PBE0-D3(BJ) on r2SCAN+rVV10 geometries gives the reaction Si-O + H2 → Si-H + H-O of one molecule with one Si-O bond in Zn$_2$SiO$_4$ glass (one typical site, d(Si–O) = 1.68 Å, ∠Si–O–X = 87°, 108° and 108° to this bond, attacked Si coordination 4 O, leaving O coordination 1 Si + 3 Zn) (remark: a learned potential made the glass) a calculated gap of the cell at Γ (before the molecule comes) of 4.85 eV and a calculated gap of the cell at Γ (with the molecule beside it, before it reacts) of 4.92 eV.

LAK on r2SCAN geometries predicts that an O atom (bonded to 2 In and 1 Ga; 3.40 Å from the defect) at an O vacancy (charge +2; the missing O was bonded to 2 In and 1 Zn; nearest metals Zn at 1.7 Å, In at 2.5 Å, In at 2.6 Å, In at 3.4 Å and In at 3.5 Å) in amorphous oxide with a metal composition of In:Ga:Zn = 10:1:1 (remark: such values missed their lab check; a learned potential made the glass) has a quadrupole coupling C_Q of ¹⁷O of 4.45 MHz.

DFT (PBEsol) gives the antipolar Pbca phase of Hf$_{0.5}$Zr$_{0.5}$O$_2$ with Ba substituted on 3.12% of the cation sites and 1.56% of the O sites vacant for charge compensation (Zr$_{16}$Hf$_{15}$BaO$_{63}$ SQS supercell, one configuration, matched to the polar phase's (111) plane at +2% biaxial strain, own lowest-energy orientation) (remark: not checked against measurements) a shortest edge of the pseudocubic cell of 5.074 Å, a middle edge of the pseudocubic cell of 5.128 Å and a longest edge of the pseudocubic cell of 5.301 Å.

DFT (r2SCAN) predicts that a Ga atom (neighbours O at 1.86, 1.89, 1.91, 2.03 and 2.08 Å; nearest metal Ga at 3.03 Å; 2.99 Å from the defect) at an O vacancy (charge +2; the missing O was bonded to 3 Ga; nearest metals Ga at 1.9 Å, Ga at 2.2 Å, Ga at 2.8 Å, Ga at 3.0 Å and Ga at 3.3 Å) in amorphous In-Ga oxide (In:Ga = 1:5) (remark: not checked against measurements; a learned potential made the glass; includes a lasting rearrangement of the glass; without the cell's charged background, about 0.2 eV higher per unit of positive charge; with the core hole its sign may differ) has an initial-state Ga 1s binding-energy shift (relative to its element's mean in the defect-free film) of -0.78 eV and an initial-state Ga 1s binding-energy shift (relative to the same atom without the defect) of -0.60 eV.

PBEsol on HSE06 geometries gives an N vacancy (charge +1; 3.2 Å into the amorphous Si3N4 from the interface; nearest its centre are Si at 1.5 Å, Si at 1.6 Å and N at 2.3 Å) in a stack of Si3N4 on Si(001) (remark: atoms' shifts narrowly missed their lab check; one small model of the interface) an initial-state N 1s binding-energy shift caused by the defect (one atom 3.1 Å from the defect's centre, the higher in value of 2 sorts there) of 0.67 eV, an initial-state Si 2p binding-energy shift caused by the defect (one atom 3.2 Å from the defect's centre) of 0.18 eV, an initial-state N 1s binding-energy shift caused by the defect (one atom 3.3 Å from the defect's centre, the lower in value of 2 sorts there) of 0.14 eV and an initial-state N 1s binding-energy shift caused by the defect (one atom 3.3 Å from the defect's centre, the higher in value of 2 sorts there) of 0.30 eV.

hybrid DFT (HSE06) predicts that a fluorine substitutional on oxygen complexed with a lanthanum substitutional on hafnium in HfZrO$_4$ (HZO) (Pc) (polar orthorhombic phase, Hf and Zr in alternate (001) planes, charge +1, spin 1/2, on the O site with 1 Hf and 2 Zr at a mean 2.11 Å, about C1 symmetry, nucleus: O with 1 O at 2.07 Å, 1 Hf at 2.10 Å, 1 Zr at 2.11 Å and 1 La at 2.32 Å, with the most spin) (remark: a lower, rearranged state exists) has a principal ¹⁷O hyperfine value (smallest in size) of 23.8 MHz, a principal ¹⁷O hyperfine value (middle in size) of 24.8 MHz, a principal ¹⁷O hyperfine value (largest in size) of -232 MHz and a core-polarization part of the isotropic ¹⁷O hyperfine coupling of 73.4 MHz.

LC-ωPBE-D3(BJ)/SMD//B3LYP-D4 gives the Si–Si oxidation reaction between the HO$_2$⁻ anion and the Si(SiH$_3$)F$_2$–SiH$_3$ molecular cluster model of silicon in water (with 6 extra water molecules treated explicitly, 1 mol L⁻¹ etchant, oxidation via a multistep mechanism) (remark: this method missed its lab check) a Gibbs energy of the reactant complex relative to the separated reactants (25 °C) of 13.9 kJ/mol, a Gibbs energy of the first intermediate relative to the separated reactants (adduct, 25 °C) of 11.1 kJ/mol, a Gibbs energy of the second transition state relative to the separated reactants (H transfer, 25 °C) of 15.7 kJ/mol, a Gibbs energy of the second intermediate relative to the separated reactants (adduct, 25 °C) of -32.2 kJ/mol, a Gibbs energy of the third transition state relative to the separated reactants (Si-O forms, Si-Si breaks, O-O breaks and H transfer, 25 °C) of 15.9 kJ/mol and a Gibbs energy of the product complex relative to the separated reactants (25 °C) of -583.7 kJ/mol.

PBEsol ΔSCF on r2SCAN+rVV10 geometries predicts that a Ti atom (in Cl3Ti; bonded to 3 Cl, and to O of the surface) of the adsorbed product of the step O-H* + TiCl4 → O-TiCl3* + HCl on GaAs(110) fully covered with Ga-OH and As-H groups (one OH per top Ga, one H per top As) (adsorption density 0.74 nm⁻²) (remark: its lab check passed, but had no case like this; the surface is metastable, as it has a lower form; its calibration, in a metal, may not carry over; the product may have lower forms; less sure, as electrons probably drifted into a level that the hole pulls down; less sure for a transition metal in a compound) has a core-level Ti 2p3/2 binding energy (from the vacuum level of the adsorbate-free surface, calibrated to one measured line) of 461.74 eV.

DFT (PBEsol) gives a perovskite BaZrO$_3$ supercell of 8 formula units with 2 Zr replaced by Sc and 1 O removed (lowest-energy arrangement found, fully relaxed cell, space group Amm2, pseudocubic a ≤ b ≤ c) (remark: not checked against measurements; its symmetry isn't settled) a lattice constant a of 4.162 Å, a lattice constant b of 4.162 Å, a lattice constant c of 4.173 Å, a volume per formula unit of 72.29 Å³, a mean bond angle at the anions that join octahedra of 170.4 degrees and a largest deviation of a cell angle from 90° of 0.1 degrees.

r2SCAN+rVV10 predicts that the band of the bend of CH bonded to two C and two Co (the lower in wavenumber of 2 such; one mode per cell) at the reacting site after the step aniline → NHPh* + H* (aniline dissociates at a bond to H) on bare Co(0001) (0.8 nm² cell) (remark: such values missed their lab check in r2SCAN+rVV10; the product may have lower forms) has a harmonic wavenumber of 861 cm-1.

r2SCAN+rVV10//rev-vdW-DF2 gives the formation of RhF$_3$* and F* from RhF$_4$* on the Al/Rh-terminated RhAl(110) slab with C preadsorbed at an areal density of 7.9 nm⁻² (surface cell area 1.01 nm²) (remark: the same calculation in rev-vdW-DF2 missed its lab check on clean surfaces' barriers; the layer has a lower arrangement that the search missed; the surface itself rearranges; counts from the reactant's rearranged layer; may include a further rebuilding of the surface; the layer is metastable; no saddle was found on the path; further bonds break past the saddle) an energy of the proposed path's top less that on the clean surface, both relative to the gas of -3.11 eV.

HSE06 ΔSCF on r2SCAN+rVV10 geometries predicts that a C atom (bonded to 2 H, C and Ga, and to Al of the surface) of intact adsorbed GaEt3 on clean AlN(10-10) surface (adsorption density 1.08 nm⁻²) (remark: its lab check passed, but had no case like this; at best metastable, as a reacted form is lower) has a core-level C 1s binding energy (from the vacuum level of the adsorbate-free surface, calibrated to one measured line) of 289.05 eV.

optB86b-vdW on r2SCAN geometries predicts that vacancy-assisted calcium migration in CoSi$_2$ (cobalt disilicide) (Fm-3m) (replacing silicon, with a silicon-site vacancy as its partner) (remark: the same calculation in r2SCAN missed its lab check; an upper bound) has an activation energy of diffusion at a fixed vacancy concentration of 0.31 eV.

RPBE on rescaled r2SCAN geometries gives chlorine at an interstitial site in V (vanadium) (Im-3m) (P_HCl = P_H$_2$ = 1 bar, solid solution only, compounds not considered) (remark: not checked against measurements; run without spin, though r2SCAN would give the crystal moments) a log10 of the solubility in Cl atoms per host atom (100 °C) of -37.1, a log10 of the solubility in Cl atoms per host atom (400 °C) of -22.8 and a log10 of the solubility in Cl atoms per host atom (800 °C) of -16.1.

DFT (r2SCAN) gives interstitial Sc in a-SiN:H with 20 at.% H (net charge +1, mean of the cells) (remark: not checked against measurements; the glass is a bond-switching model; a lower path may be missing; the guest binds to a flaw of the glass in some cells) a barrier to migrate 10 Å from its lowest site of 3.77 eV.

HSE06 ΔSCF gives a Ga atom (bonded to 3 N at 1.85 to 1.99 Å; 1.9 Å from the defect's centre; 1.4 Å into the Al0.25Ga0.75N from the interface at the N face (000-1) of Al0.25Ga0.75N) at an N vacancy (charge +1; 0.8 Å into the Al0.25Ga0.75N from the interface at the N face (000-1) of Al0.25Ga0.75N) in a stack of Si$_3$N$_4$ on polar-face Al$_{0.25}$Ga$_{0.75}$N (remark: atoms' shifts narrowly missed their lab check; one small model of the interface) a core-level Ga 2p binding-energy shift (relative to the mean line inside the Al0.25Ga0.75N without the defect) of 0.57 eV.